Simulation summary

According to PBEsol on rescaled r2SCAN cells, a-Ru$_{70}$Ta$_{30}$ (spin-restricted) (remark: not checked against measurements; a learned potential made the glass) has a mass-to-volume ratio of 13.85 g/cm^3.
According to RPBE, pseudomorphic Zr on bare TiN(111), ending in Ti (remark: the same calculation in r2SCAN+rVV10 missed its lab check on wetting; the slab's magnetism may be an artefact) has a formation energy per atom of monolayer 3 relative to the unstrained bulk metal of 0.12 eV.
At the ωB97M-V/SMD//B3LYP-D4 level, the aqueous SiF$_3$-OSi(NH$_2$)$_3$ + HF reaction (Si–O cleavage, silicon oxynitride cluster model) (microsolvated by 3 extra waters, 1 mol/L etchant, associative route) (remark: this method missed its lab check) shows a Gibbs free energy of the fourth transition state (H transfer) relative to the separated reactants at 25 °C of -12.4 kJ mol⁻¹, a ΔG$_{IM4}$ relative to the sum of the isolated reactants (adduct, T = 25 °C) of -20.8 kJ mol⁻¹, a Gibbs free energy of the fifth transition state (Si–O bond cleavage) relative to the separated reactants at 25 °C of -19.4 kJ mol⁻¹ and a G(product complex) − G(separated reactants) at 25 °C of -39.5 kJ mol⁻¹.
According to r2SCAN+rVV10, HfCl$_4$/a-SiO$_2$ (4.1 F nm⁻²) (molecular adsorbate, areal density 0.69 nm⁻²) (remark: one small patch, and a learned potential made the glass; the surface is metastable, as it has a lower form) has a shortest interfacial Hf-F bond, adsorbate Hf to substrate F of 2.71 angstrom and a largest change in Hf-Cl bond length on adsorption of 0.021 angstrom.